Computed values

a shorted capacitor of polar (Pca21) Hf0.5Zr0.5O2 (001) between Ti-ended TiN(111) electrodes, 8 cation planes thick, ordered alloy, rock-salt TiN strained to fit the film, abrupt single-domain model, polarization counted from cubic fluorite, polarized from bottom to top, with one added O atom between cation planes 5 and 6 from the bottom, one per 79 Å², neutral cell, planes counted from the interface that the polarization points away from
functional: r²SCAN+rVV10
remark: not checked against measurements; the added atom left the layer that it was put in; the film became distorted at an interface
cation–anion polar displacement along the film normal in cation plane 2: 0.26 angstrom
cation–anion polar displacement along the film normal in cation plane 3: 0.27 angstrom
cation–anion polar displacement along the film normal in cation plane 4: 0.28 angstrom
cation–anion polar displacement along the film normal in cation plane 5: 0.28 angstrom
cation–anion polar displacement along the film normal in cation plane 6: 0.28 angstrom
cation–anion polar displacement along the film normal in cation plane 7: 0.17 angstrom

a-Ga-Zn-O (cation ratio Ga:Zn = 2:1), O atom (bonded to 2 Ga and 1 Zn; 3.89 Å from the defect) at an O vacancy (charge 0; the missing O was bonded to 2 Ga and 1 Zn; nearest metals Ga at 1.5 Å, Ga at 1.7 Å, Zn at 2.6 Å, Zn at 3.2 Å and Ga at 3.6 Å)
functional: LAK on r²SCAN geometries
remark: such values missed their lab check; a learned potential made the glass
¹⁷O NMR quadrupolar coupling parameter C_Q: 4.78 MHz

monolayer CuSbP₂S₆ with a CuInP₂S₆-type structure, P up, relaxed from a polar starting geometry
functional: r²SCAN+rVV10
remark: not checked against measurements; another form is lower than the polar one
thickness from atomic positions (z_max − z_min): 3.44 angstrom
OOP 2D polarization (positive when pointing up): 2.1 pC/m
vacuum-to-vacuum electrostatic potential step (top minus bottom): 0.237 V

clean Ge(100)-p(2×2) surface with asymmetric dimers, C atom (bonded to 3 C) of intact adsorbed Ru(EtCp)2, adsorbed at a surface density of 0.78 × 10¹⁴ per cm²
functional: r²SCAN+rVV10
remark: partly dissociated, with a bond stretched by over 18%
shortest C–C bond: 1.41 angstrom
longest C–C bond length: 1.49 angstrom
vertical distance above the highest heavy atom of the adsorbate-free surface: 1.6 angstrom

reaction Mo(CH2CHCH2)Cp(CO)2* → MoCp(CO)2* + CH2CHCH2* on Mo(110) precovered with 9.1 CO per nm², 1.75 nm² of surface per periodic cell
functional: RPBE//rev-vdW-DF2
remark: the barrier may be far too high, as the path may not begin at the reactant's lowest pose; the reactant is unbound in this method, so this means little
intrinsic activation energy of the surface step, from the adsorbed reactant: 1.04 eV

MgO (Fm3̄m), Pd_{Mg} defect, charge 0, spin 1, about Oh symmetry, nucleus: Mg with 6 O at 2.04 to 2.11 Å, 4.24 Å from the atom with the most spin, mean of 6 alike
functional: PBEsol on HSE06 geometries
remark: the isotropic part lacks core polarization
isotropic HFCC of magnesium-25: -2.31 MHz
axial component b of the ²⁵Mg hyperfine tensor (A∥ = A_iso + 2b): -0.27 MHz

wurtzite ZnO(101̄0) face after fluorination to 11.9 F atoms per nm², surface Zn atom (bonded to 2 O and 2 F, and to O of the adsorbate; 2.6 Å below the adsorbate-free surface's top heavy atom) beside intact adsorbed acetic acid, adsorbed at a surface density of 0.75 × 10¹⁴ per cm²
functional: r²SCAN ΔSCF on r²SCAN+rVV10 geometries
remark: its lab check passed, but had no case like this; the surface is metastable, as it has a lower form; its calibration, in a metal, may not carry over
Zn 2p3/2 BE (vs. E_vac of the adsorbate-free surface, one-point calibration to experiment): 1028.37 eV

SiC (F-43m), interstitial B at the Si core of the Lomer edge dislocation, Burgers vector 1/2⟨110⟩, line along ⟨110⟩, glide plane (001), core structure: 5/7 ring, one defect per 12.3 Å of line
functional: DFT-r2SCAN
remark: the crystal between the cell's cores is strongly sheared
nearest-neighbor distance of B in bulk, q = +3: 1.74 angstrom
q_Löwdin(B), bulk, defect charge +3: 0.20 e